tetragonal SrAl2S4 (space group I422) was studied in rSCAN, where its computed smallest direct gap equals 4.411 eV. monoclinic AlBi3Mo4N12 (space group C2) was studied in r2SCAN, where its computed smallest direct gap equals 1.271 eV.